First-principles data

| compound | space group | functional | result |
|---|---|---|---|
| La4Co2Ag | Cmcm | r2SCAN meta-GGA | first-neighbor distance r(La–Co) 2.42 Å; first-neighbor distance r(La–Ag) 3.31 Å |
| monoclinic TlCaF5 | C2/c | r2SCAN meta-GGA | first-neighbor distance r(Tl–F) 2.07 Å; first-neighbor distance r(Ca–F) 2.20 Å |
| orthorhombic Nb2Ni3S8 | Pbam | r2SCAN meta-GGA | first-neighbor distance r(Ni–S) 2.20 Å; first-neighbor distance r(Nb–S) 2.41 Å |
| rhombohedral K4Ac3PuO8 | R-3m | r2SCAN+U | first-neighbor distance r(Pu–O) 2.44 Å; first-neighbor distance r(Ac–O) 2.52 Å; first-neighbor distance r(K–O) 2.88 Å |